DFT results

VZrBa2O6 (space group #123) was studied in PBE, where its magnetization M equals 0.1 μB per atom.
Zr3Cr3Si5Sn (space group Immm) was studied in PBE, where its magnetization M equals 0.0 μB per atom.